DFT results

Formula; Space group; Theory; Remark; Result
hexagonal gallium nitride (112̄0) on tribarium silicate (110); -; r2SCAN+rVV10 with HSE06 band edges; -; "ΔEv (GaN relative to Ba₃SiO₅) 0.622 eV; ΔEc (GaN relative to Ba₃SiO₅) -1.12 eV"
germanium/Mg₀.₈₇₅Cd₀.₁₂₅S heterojunction (substrate: GaAs(110)); -; HSE06+SOC; -; "ΔEv (Ge relative to Mg0.875Cd0.125S) 2.98 eV; calculated bandgap of Ge 0.711 eV; calculated bandgap of Mg0.875Cd0.125S 4.06 eV"
strontium sulfide (100) deposited on cesium bromide (100); -; r2SCAN+rVV10; -; "work of separation 0.292 J m-2; minimum distance across the interface d_min 3.08 Å; interface dipole -0.176 eV"
PdCoO₂(0001) deposited on rhodium(111), lattice match 2; -; r2SCAN+rVV10; -; "work of separation 5.06 J m-2; minimum distance across the interface d_min 2.73 Å; Φ(PdCoO₂) − Φ(Rh) -0.348 eV"
potassium fluoride (100) deposited on silver aluminum sulfide (101); -; r2SCAN+rVV10; -; "work of separation 0.414 J m-2; minimum distance across the interface d_min 1.71 Å; interface dipole -1.36 eV"
strontium titanate/lanthanum gallate heterojunction (substrate: LaGaO₃(001)); -; a dielectric-dependent hybrid+SOC; -; "ΔEv (SrTiO₃ relative to LaGaO₃) 0.342 eV; calculated bandgap of SrTiO₃ 3.46 eV; calculated bandgap of LaGaO₃ 5.82 eV"
AlGaAs₂(001) [zincblende (100)] on InGaN₂(100) [wurtzite (11-20)]; -; r2SCAN+rVV10 with HSE06 band edges; -; "ΔEv (AlGaAs₂ relative to InGaN₂) 0.469 eV; ΔEc (AlGaAs₂ relative to InGaN₂) 0.625 eV"
titanium dioxide (110) (brookite structure) with an iron(110) overlayer; -; r2SCAN+rVV10; -; interfacial distance 1.46 Å
CaSnF₆(011̄2) on silicon carbide (111)B [F4̄3m]; -; r2SCAN+rVV10 with HSE06 band edges; -; "ΔEv (CaSnF₆ relative to SiC) -3.68 eV; ΔEc (CaSnF₆ relative to SiC) 2.06 eV"
yttrium antimonide (100) deposited on germanium(110), lattice match 2; -; r2SCAN+rVV10; -; "minimum distance across the interface d_min 2.72 Å; interface dipole -0.472 eV"
lutetium(0001) deposited on 4H silicon carbide (0001)A; -; r2SCAN+rVV10; -; "minimum distance across the interface d_min 2.26 Å; interface dipole -0.185 eV"
Ga0.375Al0.625N/aluminum nitride heterojunction (substrate: Ga0.375Al0.625N(101̄0)); -; HSE06+SOC; -; "ΔEc (AlN relative to Ga0.375Al0.625N) 0.536 eV; calculated bandgap of Ga0.375Al0.625N 4.62 eV; calculated bandgap of AlN 5.53 eV"
vanadium dihydride (110) deposited on zinc aluminum telluride (001); -; r2SCAN+rVV10; -; "minimum distance across the interface d_min 1.91 Å; interface dipole -0.913 eV"
Fm-3m PbSe(110) on P42/mnm MnO2(110), fit 2; -; r2SCAN+rVV10; -; "work of separation 1.15 J m-2; minimum distance across the interface d_min 2.22 Å; interface dipole -2.28 eV"
orthorhombic RaLaFe₂O₅; #25; r2SCAN meta-GGA; -; magnetic moment 0.0 μB/atom
titanium nitride (100) deposited on LSO(201̄); -; r2SCAN+rVV10; this method failed a lab check: work of separation; work of separation 1.28 J m-2